At the r2SCAN level, weberite-type Na2Te2O7 (face: (0 1 1)) shows a surface energy of the lowest termination of (011) of 0.79 J/m².